Computed values

When an isolated pair of neutral Al and Rb atoms (lowest electronic state found, relative to the separate atoms) is calculated with scalar-relativistic MP2 (remark: not checked against measurements), the interaction energy at a separation of 1.2 Å is 51.80 eV, the interaction energy at a separation of 1.3 Å is 36.24 eV, the interaction energy at a separation of 1.4 Å is 25.46 eV, the interaction energy at a separation of 1.5 Å is 18.05 eV, the interaction energy at a separation of 1.6 Å is 12.96 eV and the interaction energy at a separation of 1.8 Å is 6.943 eV. We ran RPBE on r²SCAN geometries on Al_Pd substitutional defect in amorphous Pd80Si20 (averaged over the different sites) (remark: not checked against measurements; a learned potential made the glass; some hops differ from the host atom's; sites were chosen for an easy hop of the host's atom) and found that its dopant–vacancy pair binding energy, adjacent Pd vacancy, positive if attractive is -0.09 eV.